Computed values

r2SCAN+rVV10 gives the reaction Si-O + H2 → Si-H + H-O of one molecule with one Si-O bond in amorphous phosphosilicate with a 1:8 phosphorus-to-silicon atom ratio (represented by Si32P4O74) (initial state with the molecule next to one 1.63 Å bond chosen for a low-lying TS, where the attacked Si has 4 O neighbors and the leaving O has 2 Si, at 127° to that bond) (remark: the glass is a bond-switching model) a Si–O distance (attacked atom to leaving atom) of 1.63 angstrom, a separation between the Si under attack and the incoming molecule's attacking H of 3.70 angstrom, an internuclear distance r between the attacking and transferred H atoms of the molecule of 0.75 angstrom and a separation between the departing oxygen and the hydrogen being transferred of 2.95 angstrom.
transition-state theory on r2SCAN+rVV10 gives the reaction Ru(EtCp)(dmpd) → Ru(EtCp)* + dmpd* (Ru(EtCp)(dmpd) = (2,4-dimethylpentadienyl)(ethylcyclopentadienyl)ruthenium) at a full inhibitor layer of 3-hexyne (bound by hexyne → C6H9* + ½ H2; 2.8 per nm²) on bare TiN(100) (1.78 nm² cell, gas at 10 Pa) (remark: not checked against measurements; from a constrained structure, not a true saddle; with estimated vibrations) a log10(ν / s⁻¹) of the reaction out of the adsorbed state at 250 °C of 13.6 and a log10 of the surface reaction rate constant relative to the adsorbed state, k in s⁻¹, T = 250 °C of -36.6.
one-shot HSE06 on r2SCAN+rVV10 orbitals and geometries predicts that a free-standing ZrO2 slab (parent phase: polar orthorhombic Pca21, orientation: (011), cation layers: 4) (c as the polar axis, uptake of 3 H2O per surface plus transfer of 1 H⁺ from the positive to the negative surface, cell area 38 Å²) (remark: this method missed its lab check; some molecules are loosely bound and turn easily; sensitive to the arrangement of H; the k-mesh can miss a band edge) has an ionization energy from the bulk VBM at the positive polar surface of 7.54 eV and a bulk-referenced IP on the negative side of the polarization of 7.51 eV.
HSE06 (relaxed in HSE06) predicts that interstitial O in a-InGaZnO4 at a reduced density of 5.53 g/cm³ (at a site where it rests at charge 0 as a peroxide ion, with O bonded to Zn at 1.98 Å, In at 2.17 Å, and O bonded to Ga at 1.99 Å, Zn at 2.05 Å, In at 2.57 Å) (remark: a learned potential made the glass; not checked against measurements, and a related check on crystals missed; one site in one model) has a (0/1-) defect level below the bottom of the conduction band of 0.58 eV, a (1-/2-) defect level below the bottom of the conduction band of 1.26 eV, a (0/2-) defect level above the top of the valence band of 1.79 eV, a (0/1-) defect level above the top of the valence band of 2.13 eV and a (1-/2-) defect level above the top of the valence band of 1.44 eV.
r2SCAN predicts that cobalt substituting for silicon at the Σ5 (310)[001] symmetric tilt grain boundary in fluorite CoSi2 (substituting on the most open Si site, one antisite atom per 0.89 nm²) (remark: not checked against measurements) has a segregation energy from substitutional solution in the CoSi2 bulk (negative when the solute is bound) of -1.01 eV.
HSE06 on r2SCAN geometries predicts that the O atom (of those within 4 Å) whose 1s level changes most at an O vacancy (charge +2) in amorphous In-Ga-Zn-O (In:Ga:Zn = 1:3:6) (remark: such values missed their lab check; a learned potential made the glass; some sites aren't minima in HSE06; some sites include a lasting rearrangement of the glass) has a size of the quadrupole coupling C_Q of ¹⁷O (mean over the 4 sites where it's bonded to 1 In, 1 Ga and 2 Zn) of 2.87 MHz.
RPBE ΔSCF on r2SCAN+rVV10 geometries gives an O atom (bonded to Mo) of intact adsorbed MoO2Cl2 on (0001) face of ruthenium with 25% of its hcp hollows filled by oxygen in a 2×2 superstructure (adsorbed at an areal density of 0.99/nm²) (remark: its lab check passed, but had no case like this; at best metastable, as a reacted form is lower) a BE(O 1s) relative to the Fermi edge with single-line experimental calibration of 529.81 eV.
detailed balance with unit sticking on RPBE//rev-vdW-DF2 predicts that IrF6/Ir(111) (remark: the same calculation in rev-vdW-DF2 missed its lab check on binding energies) has a log10 k_des (s⁻¹) at 200 °C of 3.7, a log10 k_des (s⁻¹) at 300 °C of 5.8 and a log10 k_des (s⁻¹) at 400 °C of 7.3.